{"formula": "O on N's site with added H near the interface of Si3N4 on the polar faces of GaN", "case": "1.4 Å inside GaN from interface 1, Si3N4/GaN on the (0001) Ga face", "xc": "TASK", "remark": "one site in one model; its depth differs with its charge; the same calculation in HSE06 missed its lab check", "E_t − E_v (+2/0), GaN [eV]": 2.19}
{"formula": "theta-Al2O3", "sg": "C2/m", "case": "Co migration by the interstitial mechanism, path: the lowest for long-range travel along one line, charge 0", "xc": "DFT-r2SCAN", "remark": "a rival form or path lies close; the supercell may bias an open shell's anisotropy; not checked against measurements", "migration barrier at a hydrostatic volumetric strain of -1.5% [eV]": 0.100, "migration barrier at a hydrostatic volumetric strain of +1.5% [eV]": 0.096, "migration energy at -2% biaxial strain in the (001) plane [eV]": 0.116, "migration energy at +2% biaxial strain in the (001) plane [eV]": 0.061, "diffusion barrier under uniaxial [100] loading, strain -1% [eV]": 0.096, "diffusion barrier under uniaxial [100] loading, strain +1% [eV]": 0.105}
{"formula": "wurtzite gallium nitride", "sg": "#186", "case": "Ir_{Ga}, charge 0, spin 1, about Cs symmetry, nucleus: Ir with 4 N at 2.02 to 2.13 Å, part of the defect and with the most spin", "xc": "DD-PBE0 on HSE06 geometries", "remark": "transition-metal guests' couplings missed their lab check; the orbital term is left out, and may be large; the isotropic part lacks core polarization", "anisotropic ¹⁹³Ir hyperfine constant b (A∥ = a + 2b) [MHz]": -16.3}
{"formula": "HfZrO4 (HZO)", "sg": "#7", "case": "Si_{Hf}-Ta_{Hf} pair, polar o-phase, Hf/Zr on alternating (001) planes, q = +1, defect point group C1", "xc": "PBEsol at r2SCAN's lattice", "mean Si–O distance (defect Si to 4 O neighbours) [Å]": 1.688}